Calculated properties

At the PBE level, CoSiV (Pnma, no. 62) (biaxially strained by +1% in the (001) plane) shows a calculated band gap of 0.00 eV.